Calculated properties

Within transition-state theory on optB88-vdW//r²SCAN+rVV10, the reaction RuO4 → RuO4 (which only trades O with the surface, and is left with no bond to it) on a-SiO2 (F coverage: 4.1 nm⁻²) (1.45 nm² cell, gas at 10 Pa) (remark: r2SCAN+rVV10 missed its lab check on sticking probabilities; one patch of a glass that a learned potential made; the slab has a lower form; with estimated vibrations) is found to have an Arrhenius activation energy at 250 °C, relative to the adsorbed state of 2.35 eV, a log10(k/s⁻¹) from the adsorbed state at 250 °C of -11.5 and a log10 of the probability of reaction per gas-surface collision at 250 °C of -21.9.